DFT results

We ran r2SCAN with HSE06 band edges on a Si-on-Be substitution (SiBe) in wurtzite BeO (space group P6_3mc) (remark: not converged with the cell's size; an unsure finite-size correction; a charge may not be stable; the host's gap may be too narrow) and found that its transition level above valence band (-3/-4) is 8.59 eV and its transition level below conduction band (-3/-4) is 0.98 eV.

We ran ωB97M-V//ωB97X-D3(BJ) on the gas-phase dissociation InFBr2 → InBr2 + F (remark: not checked against measurements) and found that its bond dissociation energy at 0 K is 4.47 eV.

When Mo/N-terminated β-Mo2N(001) with adsorbed Mo(NH2)Cl4 is calculated with optB88-vdW//rev-vdW-DF2 (remark: the same calculation in rev-vdW-DF2 missed its lab check), the formation energy (against Mo(s), HCl(g), NH3(g) and H2(g)) is -7.54 eV.

We ran PBE0-D3(BJ) on gaseous Ni(MeCp)2 and found that its energy of the broken-symmetry singlet relative to the triplet is 38.9 kJ/mol.